Simulation summary

When the TiV4Cr(010) surface (space group C2/m) (8.3-Å-thick slab) is calculated with DFT (PBEsol), the work function Φ is 4.67 eV.
When the SrPtIn(010) surface (space group Pnma) (4.5-Å-thick slab) is calculated with DFT (PBEsol), the work function Φ is 2.33 eV.